Computed values

According to r²SCAN+rVV10, one Hf atom on free-standing graphene with a Stone-Wales defect (at the transition state for passing through) has a distance from the sheet's mid-plane of 0.05 Å, a Bader charge of Hf of 2.15 e, a Hirshfeld moment of Hf of 0.00 μB, a net spin moment of 0 μB, a shortest Hf-C distance of 2.04 Å and a deformation energy of the sheet of 10.86 eV. According to HSE06 on r²SCAN geometries, an In atom (bonded to 5 O; 2.81 Å from the defect) at interstitial H (charge -1; as H on metal; nearest metals In at 1.8 Å, Zn at 1.8 Å, In at 2.8 Å, Zn at 2.8 Å and Zn at 3.0 Å) in a-In–Ga–Zn–O with cation ratio In:Ga:Zn = 3:1:2 (remark: such values missed their lab check, which had only other elements; a learned potential made the glass; usually not the lowest form at this charge; includes a lasting rearrangement of the glass) has a quadrupole coupling C_Q of ¹¹⁵In of -288 MHz.